Computed values

CsH6NaNi (P312, no. 149) by r2SCAN => calculated band gap E_g 4.03 eV
Cl8Na2PbU (P2/m, no. 10) by r2SCAN+U => n(Cl 3p) per atom summed over filled states 5.5, centre of gravity of the occupied Cl 3p states with respect to the top of the valence band -2.31 eV
AuLaPdY (F-43m, no. 216) by r2SCAN => wavelength of the reflectance dip 650 nm, dip reflectance 35 %
C32H36N2 (P-1) by r2SCAN+rVV10 => shortest C–H distance 1.08 angstrom, NN C–C separation 1.35 angstrom, shortest C–N distance 1.41 angstrom
Y6ZnSn2 (P-62m) by r2SCAN => J_s 0.20 T, P(E_F) 70 %
Y2Cu4Ga3Al (P-4m2) by r2SCAN => shear elastic modulus 42.4 GPa, E-modulus 112 GPa, ν 0.32, density ρ 6.59 g/cm^3, bulk modulus 105 GPa, Ranganathan–Ostoja-Starzewski anisotropy index 0.64
Ge2PtTb (Immm, no. 71) by r2SCAN (remark: metallic, and in good metals electrons carry most of the heat) => bulk modulus divided by modulus of rigidity 2.06, compressional wave velocity 4.36 km s⁻¹, shear sound velocity 2.37 km s⁻¹, Debye velocity 2.64 km s⁻¹, θ_D 293 K, κ_ph,min 0.70 W m-1 K-1
Br4Cs3Rb (Cmmm, no. 65) by r2SCAN+rVV10 => energy separation between the two highest valence bands 0.00 eV
Cl2Gd2Ge (P-3m1, no. 164) by r2SCAN+rVV10 => density-of-states mass of conduction electrons 0.94 m_e, N_c at room temperature 2.3e+19 cm⁻³, energy offset of the next same-spin conduction band 0.00 eV, hole effective mass 1.3 m_e, hole density-of-states effective mass 2.4 m_e, valence band effective density of states N_v at room temperature 9.2e+19 cm⁻³
Cl5CuKMn (C2/c, no. 15) by r2SCAN+U+rVV10 => E_f -1.42 eV/atom
BaCuSbTe3 (P21/m) by r2SCAN+rVV10 => electron band mass 0.27 m_e
Ca2MgPd3As4 (P-4m2) by r2SCAN => volume 19.6 Å3/atom
AgAl5Y6 (Cmmm, no. 65) by r2SCAN => volume 23.6 Å3/atom
CuS2Zn (R3m, no. 160) by r2SCAN => plasma frequency ω_p 3.69 eV, RMS Fermi velocity 4.56 ×10⁵ m/s, resistivity–mean free path product (ρλ) 17.0 ×10⁻¹⁶ Ω m², lowest free-carrier plasma energy 3.13 eV, highest plasma frequency ω_p in any direction 3.94 eV, ρλ product along the best axis 14.7 ×10⁻¹⁶ Ω m²
AlMg2Pd (P63/mmc, no. 194) by r2SCAN => intensity reflection coefficient at 450 nm 48 %, intensity reflection coefficient at 550 nm 64 %, intensity reflection coefficient at 633 nm 63 %, intensity reflection coefficient at 650 nm 62 %
BaBe2Cl8Mg (R-3, no. 148) by HSE06 => calculated band gap E_g 6.57 eV